Computed values

Crystal & Symmetry & Case & Method & Remark & Result \\
\hline
monoclinic hafnium dioxide & - & Nb_Hf, charge -1, spin 1, about C1 symmetry, nucleus: Hf with 7 O at 2.04 to 2.27 Å, 3.41 Å from the atom with the most spin, mean of 2 alike & DD-PBE0 on HSE06 geometries & - & local spin population from Voronoi analysis 0.008 electrons \\
4H-carborundum & - & (B_C + O_i) complex, 4H polytype, charge 0, spin 1/2, on the hexagonal site of C, about Cs symmetry, nucleus: Si with 3 C at 1.87 to 1.89 Å and 1 B at 1.89 Å, 1.89 Å from the atom with the most spin, mean of 2 alike & DD-PBE0 on HSE06 geometries & this charge is never the stable one & local spin population from Voronoi analysis 0.015 electrons \\
monoclinic zirconium oxide & - & (V_O + V_O) complex, charge +1, spin 1/2, on the O site with 4 Zr at a mean 2.21 Å and the O site with 3 Zr at a mean 2.09 Å, about C1 symmetry, nucleus: Zr with 5 O at 2.03 to 2.23 Å, 3.47 Å from the atom with the most spin & PBEsol on HSE06 geometries & - & local spin population from Voronoi analysis 0.208 electrons \\
zinc blende SiGe & F-43m & V_Si, an ordered alloy, charge -1, spin 3/2, about Td symmetry, nucleus: Ge with 4 Si at 2.40 to 2.41 Å, 4.07 Å from the atom with the most spin, mean of 12 alike & PBEsol on HSE06 geometries & - & local spin population from Voronoi analysis 0.031 electrons \\
diamond cubic elemental silicon & - & Si_i, charge +1, spin 1/2, about C3v symmetry, nucleus: Si with 4 Si at 2.35 to 2.39 Å, 5.19 Å from the atom with the most spin & HSE06 & this charge is never the stable one & local spin population from Voronoi analysis 0.016 electrons; net s-electron spin within the atom's projector augmented-wave sphere 0.001 electrons; PAW-sphere p spin population of the atom 0.006 electrons \\
Si2N2O & Cmc21 & C on N's site next to a vacancy of N, charge -1, spin 1/2, about C1 symmetry, nucleus: Si with 1 O at 1.62 Å and 3 N at 1.70 to 1.72 Å, 2.95 Å from the atom with the most spin & r2SCAN on HSE06 geometries & - & local spin population from Voronoi analysis 0.012 electrons \\
rutile tin(IV) oxide & - & V_Sn, charge -2, spin 1, about Ci symmetry, nucleus: Sn with 6 O at 1.97 to 2.11 Å, 3.41 Å from the atom with the most spin, mean of 2 alike & HSE06 & this charge is never the stable one & local spin population from Voronoi analysis 0.000 electrons \\
beta-Ga2O3 & C2/m & Mg on Ga's site, charge +1, spin 1, on the Ga site with 6 O at a mean 2.00 Å, about C1 symmetry, nucleus: Ga with 4 O at 1.82 to 1.90 Å, 4.3 Å from the atom with the most spin, mean of 2 alike & DD-PBE0 on HSE06 geometries & - & local spin population from Voronoi analysis -0.004 electrons \\